First-principles data

Al1 O7 Si2 Y1 (space group C2); PBEsol; formation enthalpy: -3.10 eV/atom